First-principles data

We ran r²SCAN with the gap of HSE06, with independent particles on rhombohedral BaPbTi2O6 (R3m, no. 160) and found that its highest principal refractive index n_max (532 nm) is 2.50.